Calculated properties

Within DFT (r2SCAN), a neutral Si vacancy defect in Y3Si2 (space group P4/mbm, tetragonal) (30-atom cell) is found to have a mean outward shift of the defect site's first shell of neighbours of 0.065 Å and a largest shift of a host atom of 0.100 Å.

Within DFT (r2SCAN), a neutral Rh vacancy in RhPt3Al4 (space group R3) (32-atom cell) is found to have a mean outward shift of the defect site's first shell of neighbours of 0.007 Å and a largest shift of a host atom of 0.084 Å.

Within DFT (r2SCAN), a neutral Hf-on-Mg antisite defect in MgHfPd2 (space group P6_3/mmc, hexagonal) (32-atom cell) is found to have a mean outward shift of the defect site's first shell of neighbours of -0.005 Å and a largest shift of a host atom of 0.049 Å.

A neutral Sb-on-Pd antisite defect (site 2 of 5) in Pd14InSb (space group P4/mmm, tetragonal) (32-atom cell) was studied in DFT (r2SCAN), where its mean outward shift of the defect site's first shell of neighbours equals 0.001 Å and its largest shift of a host atom equals 0.079 Å.

Within DFT (r2SCAN), a neutral Rh vacancy defect (site 3 of 3) in Rh5Pt2 (space group I4/mmm, tetragonal) (35-atom cell) is found to have a mean outward shift of the defect site's first shell of neighbours of -0.030 Å and a largest shift of a host atom of 0.055 Å.

A neutral Y vacancy defect in YV2Al4 (space group I4/mmm, tetragonal) (28-atom cell) was studied in DFT (r2SCAN), where its mean outward shift of the defect site's first shell of neighbours equals -0.047 Å and its largest shift of a host atom equals 0.378 Å.

Within DFT (r2SCAN), a neutral Sr vacancy defect in Li2SrAsH (space group Cmcm, orthorhombic) (40-atom cell) is found to have a mean outward shift of the defect site's first shell of neighbours of 0.078 Å and a largest shift of a host atom of 0.418 Å.

A neutral Cu-on-Ni antisite defect in Ba2NiCu (space group R3m, rhombohedral) (28-atom cell) was studied in DFT (r2SCAN), where its mean outward shift of the defect site's first shell of neighbours equals 0.038 Å and its largest shift of a host atom equals 0.054 Å.

Within DFT (r2SCAN), a neutral In vacancy (8-fold site) in La9Ru4In5 (space group I4/mmm) (36-atom cell) is found to have a mean outward shift of the defect site's first shell of neighbours of -0.080 Å and a largest shift of a host atom of 0.302 Å.

A neutral P vacancy defect in Ti5P3 (space group P6_3/mcm, hexagonal) (32-atom cell) was studied in DFT (r2SCAN), where its mean outward shift of the defect site's first shell of neighbours equals -0.018 Å and its largest shift of a host atom equals 0.162 Å.

Within DFT (r2SCAN), a neutral Zn vacancy in CaAg8Zn4 (space group C2/m) (26-atom cell) is found to have a mean outward shift of the defect site's first shell of neighbours of -0.047 Å and a largest shift of a host atom of 0.130 Å.

Within DFT (r2SCAN), a neutral N vacancy defect (6-fold site) in Ca3MnN3 (space group Cmcm, orthorhombic) (56-atom cell) is found to have a mean outward shift of the defect site's first shell of neighbours of 0.178 Å and a largest shift of a host atom of 0.178 Å.

A neutral Hf vacancy defect (next to 3 C and 3 N) in Hf4Cr2CN5 (space group P-3m1, trigonal) (48-atom cell) was studied in DFT (r2SCAN), where its mean outward shift of the defect site's first shell of neighbours equals 0.086 Å and its largest shift of a host atom equals 0.112 Å.

Within DFT (r2SCAN), a neutral Ir vacancy defect in IrAl5 (space group I4/mcm, tetragonal) (48-atom cell) is found to have a mean outward shift of the defect site's first shell of neighbours of -0.024 Å and a largest shift of a host atom of 0.190 Å.

A neutral Se vacancy defect (site 2 of 3) in Cd7Se5Te2 (space group I-4m2, tetragonal) (28-atom cell) was studied in DFT (r2SCAN) (remark: doubtful: the cell's symmetry or starting geometry may have kept it from a lower structure), where its mean outward shift of the defect site's first shell of neighbours equals -0.248 Å and its largest shift of a host atom equals 0.956 Å.

Within DFT (r2SCAN), a neutral Al-on-As antisite defect in AlB4N4As (space group I-4m2, tetragonal) (50-atom cell) is found to have a mean outward shift of the defect site's first shell of neighbours of 0.057 Å and a largest shift of a host atom of 0.161 Å.